Calculated properties

[hybrid DFT (HSE06)] Ca8Zr3RuO16 (#12): calculated band-gap energy = 2.57 eV